First-principles data

monoclinic Co₆Fe₇Ni [P2/m, no. 10], +0.5% biaxial strain in the (001) plane
functional: GGA-PBE
atomic volume: 11.6 Å³/atom